| Compound | Space group | Case | Functional | Remark | Result |
|---|---|---|---|---|---|
| Zr2CoPtCu2In2 | P-4m2 | on the lattice of Zr2CoPtCu2Al2 | r²SCAN | - | elastic stiffness coefficient c$_{33}$ 265.3 GPa; elastic stiffness coefficient c$_{44}$ 97.56 GPa; Hill-averaged Poisson ratio 0.369; isotropic aggregate V$_{P}$ 5.289 km s⁻¹; aggregate shear-wave velocity V$_{S}$ 2.413 km s⁻¹; elastic Debye temperature θ$_{D}$ 327.6 K |
| wurtzite MgS | - | - | PBEsol | - | elastic stiffness coefficient c$_{33}$ 77.30 GPa; elastic stiffness coefficient c$_{44}$ 17.59 GPa; Hill-averaged Poisson ratio 0.362; isotropic aggregate V$_{P}$ 6.269 km s⁻¹; aggregate shear-wave velocity V$_{S}$ 2.916 km s⁻¹; elastic Debye temperature θ$_{D}$ 346.1 K |
| Hf2CS | P63/mmc | on the lattice of Hf2CSe | r²SCAN | - | elastic stiffness coefficient c$_{33}$ 287.9 GPa; elastic stiffness coefficient c$_{44}$ 108.3 GPa; Hill-averaged Poisson ratio 0.182; isotropic aggregate V$_{P}$ 5.178 km s⁻¹; aggregate shear-wave velocity V$_{S}$ 3.229 km s⁻¹; elastic Debye temperature θ$_{D}$ 422.4 K |
| In$_{2}$TaZr$_{3}$C$_{2}$ | P3m1, No. 156 | - | PBEsol | - | elastic stiffness coefficient c$_{33}$ 239.1 GPa; elastic stiffness coefficient c$_{44}$ 93.68 GPa; Hill-averaged Poisson ratio 0.237; isotropic aggregate V$_{P}$ 5.456 km s⁻¹; aggregate shear-wave velocity V$_{S}$ 3.203 km s⁻¹; elastic Debye temperature θ$_{D}$ 409.9 K |
| Ru$_{3}$Ir$_{3}$Nb$_{2}$ | P$\bar{3}$m1, No. 164 | - | PBEsol | - | elastic stiffness coefficient c$_{33}$ 582.6 GPa; elastic stiffness coefficient c$_{44}$ 159.8 GPa; Hill-averaged Poisson ratio 0.282; isotropic aggregate V$_{P}$ 5.902 km s⁻¹; aggregate shear-wave velocity V$_{S}$ 3.250 km s⁻¹; elastic Debye temperature θ$_{D}$ 442.7 K |
| TiOF2 | P4/mmm | - | LDA | - | elastic stiffness coefficient c$_{33}$ 564.5 GPa; elastic stiffness coefficient c$_{44}$ 44.71 GPa; Hill-averaged Poisson ratio 0.287; isotropic aggregate V$_{P}$ 9.030 km s⁻¹; aggregate shear-wave velocity V$_{S}$ 4.931 km s⁻¹; elastic Debye temperature θ$_{D}$ 686.2 K |
| W$_{2}$Ta$_{3}$CN$_{4}$ | P3m1, No. 156 | - | r²SCAN | - | elastic stiffness coefficient c$_{33}$ 825.4 GPa; elastic stiffness coefficient c$_{44}$ 218.9 GPa; Hill-averaged Poisson ratio 0.234; isotropic aggregate V$_{P}$ 6.725 km s⁻¹; aggregate shear-wave velocity V$_{S}$ 3.963 km s⁻¹; elastic Debye temperature θ$_{D}$ 595.1 K |
| Y$_{3}$As$_{2}$ | R$\bar{3}$m, No. 166 | - | r²SCAN | - | elastic stiffness coefficient c$_{33}$ 113.9 GPa; elastic stiffness coefficient c$_{44}$ 15.97 GPa; Hill-averaged Poisson ratio 0.321; isotropic aggregate V$_{P}$ 4.327 km s⁻¹; aggregate shear-wave velocity V$_{S}$ 2.224 km s⁻¹; elastic Debye temperature θ$_{D}$ 244.1 K |
| MgCdTe2 | P-4m2 | - | HSE06 | - | elastic stiffness coefficient c$_{33}$ 48.88 GPa; elastic stiffness coefficient c$_{44}$ 19.35 GPa; Hill-averaged Poisson ratio 0.336; isotropic aggregate V$_{P}$ 3.476 km s⁻¹; aggregate shear-wave velocity V$_{S}$ 1.727 km s⁻¹; elastic Debye temperature θ$_{D}$ 177.2 K |
| Na$_{2}$Zn$_{2}$GeSn | P$\bar{6}$m2, No. 187 | cell parameters taken from Sr$_{2}$Zn$_{2}$GeSn | r²SCAN | - | elastic stiffness coefficient c$_{33}$ 4.12 GPa; elastic stiffness coefficient c$_{44}$ 6.55 GPa; Hill-averaged Poisson ratio 0.297; isotropic aggregate V$_{P}$ 2.347 km s⁻¹; aggregate shear-wave velocity V$_{S}$ 1.260 km s⁻¹; elastic Debye temperature θ$_{D}$ 140.7 K |
| RuO$_{4}$ | I$\bar{4}$2m, No. 121 | - | rev-vdW-DF2 | - | elastic stiffness coefficient c$_{33}$ 25.36 GPa; elastic stiffness coefficient c$_{44}$ 11.54 GPa; Hill-averaged Poisson ratio 0.217 |
| Na$_{2}$SiMoN$_{4}$ | I$\bar{4}$, No. 82 | cell parameters taken from Na$_{2}$GeMoN$_{4}$ | r²SCAN | - | elastic stiffness coefficient c$_{33}$ 111.9 GPa; elastic stiffness coefficient c$_{44}$ 60.55 GPa; Hill-averaged Poisson ratio 0.212; isotropic aggregate V$_{P}$ 6.365 km s⁻¹; aggregate shear-wave velocity V$_{S}$ 3.847 km s⁻¹; elastic Debye temperature θ$_{D}$ 523.6 K |
| HgAuY$_{4}$ | P4/mmm, No. 123 | - | PBEsol | - | elastic stiffness coefficient c$_{33}$ 62.46 GPa; elastic stiffness coefficient c$_{44}$ 31.93 GPa; Hill-averaged Poisson ratio 0.322; isotropic aggregate V$_{P}$ 3.348 km s⁻¹; aggregate shear-wave velocity V$_{S}$ 1.714 km s⁻¹; elastic Debye temperature θ$_{D}$ 192.4 K |
| Zn$_{3}$Ga$_{2}$RuLa$_{3}$ | P$\bar{6}$2m, No. 189 | - | r²SCAN | - | elastic stiffness coefficient c$_{33}$ 110.6 GPa; elastic stiffness coefficient c$_{44}$ 44.73 GPa; Hill-averaged Poisson ratio 0.288; isotropic aggregate V$_{P}$ 3.611 km s⁻¹; elastic Debye temperature θ$_{D}$ 233.6 K |
| Mg2La2Sb2N | I4/mmm | - | PBEsol | - | elastic stiffness coefficient c$_{33}$ 142.9 GPa; elastic stiffness coefficient c$_{44}$ 24.91 GPa; Hill-averaged Poisson ratio 0.248; isotropic aggregate V$_{P}$ 4.486 km s⁻¹; aggregate shear-wave velocity V$_{S}$ 2.597 km s⁻¹; elastic Debye temperature θ$_{D}$ 300.0 K |
| CoPtSr$_{2}$Si$_{2}$ | P$\bar{4}$m2, No. 115 | - | optB88-vdW | doubtful: it relaxed to a cell whose proportions differ from the given one's by over 8% | elastic stiffness coefficient c$_{33}$ 28.82 GPa; elastic stiffness coefficient c$_{44}$ 31.82 GPa; Hill-averaged Poisson ratio 0.183; isotropic aggregate V$_{P}$ 3.495 km s⁻¹; aggregate shear-wave velocity V$_{S}$ 2.178 km s⁻¹; elastic Debye temperature θ$_{D}$ 252.4 K |
| TaLi$_{3}$SSe$_{3}$ | R3m, No. 160 | - | PBEsol | - | elastic stiffness coefficient c$_{33}$ 14.97 GPa; elastic stiffness coefficient c$_{44}$ 10.24 GPa; Hill-averaged Poisson ratio 0.270; isotropic aggregate V$_{P}$ 2.323 km s⁻¹; aggregate shear-wave velocity V$_{S}$ 1.304 km s⁻¹; elastic Debye temperature θ$_{D}$ 140.3 K |
| Mg$_{3}$BN$_{3}$ | P4/mmm, No. 123 | - | PBEsol | - | elastic stiffness coefficient c$_{33}$ 269.0 GPa; elastic stiffness coefficient c$_{44}$ 21.44 GPa; Hill-averaged Poisson ratio 0.313; isotropic aggregate V$_{P}$ 8.228 km s⁻¹; aggregate shear-wave velocity V$_{S}$ 4.293 km s⁻¹; elastic Debye temperature θ$_{D}$ 650.1 K |
| TiTaN | P4/nmm, No. 129 | - | r²SCAN | - | elastic stiffness coefficient c$_{33}$ 215.4 GPa; elastic stiffness coefficient c$_{44}$ 147.0 GPa; Hill-averaged Poisson ratio 0.275; isotropic aggregate V$_{P}$ 5.979 km s⁻¹; aggregate shear-wave velocity V$_{S}$ 3.330 km s⁻¹; elastic Debye temperature θ$_{D}$ 473.9 K |
| LaIr2Ga2 | I4/mmm | - | HSE06 | - | elastic stiffness coefficient c$_{33}$ 186.6 GPa; elastic stiffness coefficient c$_{44}$ 59.08 GPa; Hill-averaged Poisson ratio 0.277; isotropic aggregate V$_{P}$ 4.274 km s⁻¹; aggregate shear-wave velocity V$_{S}$ 2.373 km s⁻¹; elastic Debye temperature θ$_{D}$ 295.9 K |
| SnZn$_{2}$Te$_{3}$ | P$\bar{3}$m1, No. 164 | - | r²SCAN | - | elastic stiffness coefficient c$_{33}$ 91.44 GPa; elastic stiffness coefficient c$_{44}$ 28.04 GPa; Hill-averaged Poisson ratio 0.290; isotropic aggregate V$_{P}$ 3.682 km s⁻¹; aggregate shear-wave velocity V$_{S}$ 2.003 km s⁻¹; elastic Debye temperature θ$_{D}$ 224.6 K |
| Al$_{2}$CdO$_{4}$ | P$\bar{4}$2m, No. 111 | cell parameters taken from CdGa$_{2}$O$_{4}$ | HSE06 | - | elastic stiffness coefficient c$_{33}$ 148.0 GPa; elastic stiffness coefficient c$_{44}$ 43.37 GPa; Hill-averaged Poisson ratio 0.269; isotropic aggregate V$_{P}$ 6.237 km s⁻¹; aggregate shear-wave velocity V$_{S}$ 3.504 km s⁻¹; elastic Debye temperature θ$_{D}$ 479.0 K |
| Ir$_{2}$ZrTiY | I$\bar{4}$m2, No. 119 | - | PBEsol | - | elastic stiffness coefficient c$_{33}$ 224.1 GPa; elastic stiffness coefficient c$_{44}$ 26.11 GPa; Hill-averaged Poisson ratio 0.395; isotropic aggregate V$_{P}$ 4.392 km s⁻¹; aggregate shear-wave velocity V$_{S}$ 1.828 km s⁻¹; elastic Debye temperature θ$_{D}$ 226.1 K |
| TlMgO$_{6}$Br | P312, No. 149 | - | PBEsol | - | elastic stiffness coefficient c$_{33}$ 170.0 GPa; elastic stiffness coefficient c$_{44}$ 28.26 GPa; Hill-averaged Poisson ratio 0.336; isotropic aggregate V$_{P}$ 5.253 km s⁻¹; aggregate shear-wave velocity V$_{S}$ 2.612 km s⁻¹; elastic Debye temperature θ$_{D}$ 385.4 K |
| Y$_{2}$S$_{2}$Se | R$\bar{3}$m, No. 166 | cell parameters taken from Bi$_{2}$S$_{2}$Se | rev-vdW-DF2 | - | elastic stiffness coefficient c$_{33}$ 22.31 GPa; elastic stiffness coefficient c$_{44}$ 4.30 GPa; Hill-averaged Poisson ratio 0.266 |
| NiAu$_{5}$P | P4/mmm, No. 123 | - | PBEsol | - | elastic stiffness coefficient c$_{33}$ 163.0 GPa; elastic stiffness coefficient c$_{44}$ 33.82 GPa; Hill-averaged Poisson ratio 0.409; isotropic aggregate V$_{P}$ 3.468 km s⁻¹ |
| Co$_{3}$Ta | I4/mmm, No. 139 | - | r²SCAN | - | elastic stiffness coefficient c$_{33}$ 407.6 GPa; elastic stiffness coefficient c$_{44}$ 173.8 GPa; Hill-averaged Poisson ratio 0.277; isotropic aggregate V$_{P}$ 5.994 km s⁻¹; aggregate shear-wave velocity V$_{S}$ 3.331 km s⁻¹; elastic Debye temperature θ$_{D}$ 486.2 K |
| BiBaPO$_{6}$ | P312, No. 149 | - | r²SCAN | - | elastic stiffness coefficient c$_{33}$ 125.4 GPa; elastic stiffness coefficient c$_{44}$ 36.11 GPa; Hill-averaged Poisson ratio 0.319; isotropic aggregate V$_{P}$ 5.184 km s⁻¹; aggregate shear-wave velocity V$_{S}$ 2.672 km s⁻¹; elastic Debye temperature θ$_{D}$ 364.1 K |
| LiPd$_{8}$ | I4/mmm, No. 139 | cell parameters taken from Pd$_{8}$Cu | PBEsol | - | elastic stiffness coefficient c$_{33}$ 226.7 GPa; elastic stiffness coefficient c$_{44}$ 91.17 GPa; Hill-averaged Poisson ratio 0.340; isotropic aggregate V$_{P}$ 4.857 km s⁻¹; aggregate shear-wave velocity V$_{S}$ 2.391 km s⁻¹; elastic Debye temperature θ$_{D}$ 329.8 K |
| NbTa$_{5}$C$_{3}$ | P31m, No. 157 | - | PBEsol | - | elastic stiffness coefficient c$_{33}$ 514.0 GPa; elastic stiffness coefficient c$_{44}$ 129.4 GPa; Hill-averaged Poisson ratio 0.272; isotropic aggregate V$_{P}$ 5.726 km s⁻¹; aggregate shear-wave velocity V$_{S}$ 3.206 km s⁻¹; elastic Debye temperature θ$_{D}$ 444.6 K |
| Cd$_{2}$Zn$_{4}$Ru | I4/mmm, No. 139 | - | HSE06 | - | elastic stiffness coefficient c$_{33}$ 138.0 GPa; elastic stiffness coefficient c$_{44}$ 63.78 GPa; Hill-averaged Poisson ratio 0.282; isotropic aggregate V$_{P}$ 4.468 km s⁻¹; aggregate shear-wave velocity V$_{S}$ 2.464 km s⁻¹; elastic Debye temperature θ$_{D}$ 316.6 K |
| Sc$_{2}$PSb | P6$_{3}$/mmc, No. 194 | cell parameters taken from Sc$_{2}$PBi | HSE06 | - | elastic stiffness coefficient c$_{33}$ 144.1 GPa; elastic stiffness coefficient c$_{44}$ 66.28 GPa; Hill-averaged Poisson ratio 0.232; isotropic aggregate V$_{P}$ 5.640 km s⁻¹; aggregate shear-wave velocity V$_{S}$ 3.332 km s⁻¹; elastic Debye temperature θ$_{D}$ 389.2 K |